Computed values

According to DFT-HSE06, ZnMgPtSb (F$\bar{4}$3m) has a heat of formation of -0.3 eV atom⁻¹.